Calculated properties

[r²SCAN+D3(BJ)] SrBi2O4 (strontium bismuth oxide) (space group No. 12): mean electron effective mass = 0.45 electron masses
[PET-OMAD-S (machine-learned potential)] Hg2ZnSb2 (mercury zinc antimonide) (space group No. 156), +1% (0001) biaxial strain, out-of-plane dimension fixed: energy relative to the unstrained cell = 1.602 meV/atom, mean in-plane stress, positive in tension = 1.004 GPa
[DFT (PBEsol)] Ca2NiPdO6 (calcium nickel palladium oxide) (space group No. 146): calculated band gap = 0.93 eV
[PET-OMat-S (machine-learned potential)] FeCo3Ni2 intermetallic (space group No. 38): shear modulus (Hill average) = 93.82 GPa, Young's modulus (Hill average) = 206.1 GPa, Poisson's ratio (Hill average) = 0.099, longitudinal speed of sound in a polycrystal = 4.818 km/s, transverse speed of sound in a polycrystal = 3.215 km/s, elastic Debye temperature = 475.2 K
[DFT (PBEsol)] Pb2ScO3F (space group No. 129): lowest optical phonon at the zone centre (negative if imaginary) = -110.1 cm⁻¹
[hybrid DFT (HSE06)] CsBiSSe (space group No. 160), +1.6% (0001) biaxial strain, out-of-plane dimension fixed: calculated smallest direct gap = 2.176 eV, hole mass (harmonic mean over directions) = 0.936 m_e, energy relative to the unstrained cell = 4.220 meV/atom, mean in-plane stress, positive in tension = 1.265 GPa
[DFT-LDA] Rb2NaP (space group P63/mmc): lowest optical phonon at the zone centre (negative if imaginary) = 53.45 cm⁻¹
[r²SCAN+rVV10] C32H34N2O2Te2 (space group No. 2): hole mass (harmonic mean over directions) = 2.579 m_e